formula; symmetry; system; functional; remark; result
Sn4ZnSeTe4; R3m; -; PET-MAD-S 1.6 (machine-learned potential); "doubtful: it relaxed to a cell whose proportions differ from the given one's by over 8%; without LO-TO splitting"; highest phonon wavenumber at q = 0 (without LO–TO splitting) 168 cm-1
GaN2Y; R-3m; -; HSE06; -; atomic volume 12 Å³/atom
C4Ge4Si6SnTa; Amm2; -; PET-OMAD-S (machine-learned potential); -; formation energy per atom 0.3 eV/atom
AsGaN3Sc3; P3m1; -; r²SCAN; -; atomic volume 16 Å³/atom
Pt3Si4; C2/m; -; MACE-MPA-0 (machine-learned potential); -; formation energy per atom -0.6 eV/atom
Cu4MoPt5; P4/mmm; -; EAM (force field); -; atomic volume 13 Å³/atom
GdMnRuGe2; I-4m2; -; PBEsol; not the ground state; "DOS within ~0.2 eV of EF 0.393 states/eV per atom; degree of spin polarisation around EF 8.60 %; maximum local spin moment 6.773 μ_B"
SiZr; Cmmm; fixed NbSi cell; optB88-vdW; -; "DOS within ~0.2 eV of EF 0.489 states/eV per atom; average Fermi velocity 4.692 10⁵ m/s"
Be4CdS5; P3m1; -; PBEsol; -; effective mass of electrons 0.83 m_0
VRuGa; P63/mmc; on the lattice of VNiGa; LDA; -; DOS within ~0.2 eV of EF 0.604 states/eV per atom
LaSn2BiO6; R-3; +0.5% uniaxial strain along [11-20]; HSE06@PBE; doubtful: the k-points may have missed a band edge, or a crossing of bands; computed band gap 2.2 eV
Cd4HgSe5TeZn; Cm; -1.5% strain applied along the [001] axis; HSE06; -; computed band gap 1.0 eV
As5BGaIn3; R3m; -; r²SCAN; -; "unit-cell edge length a 4.090 Å; cell parameter along the c axis 50.62 Å; volumetric mass density 5.433 g/cm3; average nearest-neighbor distance ⟨dNN⟩ 2.432 Å"
BrCuI; Cmc21; pressure: 4 GPa; HSE06+D3(BJ); -; computed band gap 0.0 eV
Ga3Mg2Ni; R-3m; -; HSE06; doubtful: it includes the strain energy of another functional's geometry; formation energy per atom -0.2 eV/atom
CdMg5SSe5; P3m1; -; r²SCAN; without LO-TO splitting; highest phonon wavenumber at q = 0 (without LO–TO splitting) 371 cm-1